GGA-PBEsol run on Ni2Pt9Rh in P4/mmm, no. 123, point defect Mn_Ni, substitution level 1/8 finished: density of electronic states g(E) within roughly 0.4 eV on either side of the Fermi level = 1.495 states/eV per atom, spin polarization P close to the Fermi level = -10.10 %, net μ_spin per cell = 12.88 μB, maximum spin magnetic moment on a single atom = 3.582 μB